Simulation summary

compound & symmetry & system & method & surface energy [J/m²] \\
\hline
(1 2 1)-oriented orthorhombic FGdO2Sr surface & #62 & - & r2SCAN & 0.84 \\
PdHfTi2S6 & P312 & (2-1-12) surface & r2SCAN & 0.41 \\
(0 0 1)-oriented orthorhombic Be2Te2TiZr surface & #38 & - & r2SCAN+rVV10 & 0.21 \\
(1 0 -1)-oriented monoclinic C4Sc4Ta surface & #12 & - & r2SCAN & 1.35 \\